Compound & Symmetry & System & Theory & Result \\
\hline
orthorhombic PdSe2 & Pbca & - & r2SCAN with the gap of HSE06, with independent particles & film extinction coefficient at 248 nm 1.53; 248 nm refractive index (RI) of the film 2.13 \\
As6Cd3Si & Pnn2, No. 34 & - & r2SCAN+rVV10 & crystallographic density Dx 5.24 g/cm^3; energy above the lowest-energy combination of other phases 78 meV/atom; atomization energy per atom 2.79 eV per atom \\
Ca2GeSe4 & Pnma, No. 62 & - & r²SCAN & formation enthalpy -1.5 eV per atom \\
AlLi3Pd4 & Im-3m, No. 229 & - & GGA-PBEsol & net magnetic moment μ 0.0 μB/atom \\
V4NiB4 & C2/m & - & GGA-PBEsol & resistivity of a square wire of width 8 nm at 300 K 34.3 uOhm cm \\
ScZrTiB6 & P-6m2 & spin-orbit: if heavy & r²SCAN & electrical resistivity due to phonon scattering at 300 K in the direction of highest conductivity (r²SCAN plus any spin-orbit coupling correction) 6.71 uOhm cm; r2SCAN electrical resistivity anisotropy ratio (max/min, including any SOC correction) 1.26; r2SCAN Ziman electron-phonon resistivity at 77 K, SOC-corrected where applicable 0.25 uOhm cm; phonon-limited TCR at 300 K (r2SCAN, including any SOC correction) 0.530 % per K; Drude relaxation time at 300 K (r2SCAN, with any spin-orbit correction) 26.8 fs; ħω_p (r2SCAN, incl. any SOC correction) 5.04 eV \\
platinum(II) iodide & Pnnm, No. 58 & temperature: 900, bands: hse06, carriers: electrons, doping: 19 & strained cells' stresses (r2SCAN) & longitudinal (P-wave) modulus fed into AMSET 18 GPa \\
TlCuTe2 & P-4m2 & temperature: 300 & Boltzmann equation in PET-MAD, on a structure that the potential relaxed and DFT didn't & direction-averaged lattice thermal conductivity at 300 K from the phonon BTE with a machine-learning interatomic potential 5.21 W/m-K; lattice thermal conductivity (LTC) along the highest-LTC direction, MLFF-based BTE, 300 K 5.77 W/m-K; smallest eigenvalue of κ_lat (ML potential, phonon BTE, T = 300 K) 4.10 W/m-K; MLIP-based Boltzmann-transport lattice thermal conductivity anisotropy (highest/lowest direction) at 300 K 1.41; mean lattice contribution to the thermal conductivity at 300 K with all elements monoisotopic (Boltzmann equation, machine-learnt potential) 5.26 W/m-K; average phonon linewidth as a percentage of frequency at 300 K from a BTE calculation with a machine learning potential (MLP) 1.72 % \\